At the GGA-PBEsol level, Ti$_{2}$NiAl$_{3}$ intermetallic in P6$_{3}$/mmc, hexagonal shows a length of lattice vector a of 5.100 angstrom, a unit-cell parameter c of 7.761 angstrom, a calculated density of 4.472 g/cc, a mean nearest-neighbour distance of 2.569 angstrom and a shortest interatomic distance of 2.442 angstrom.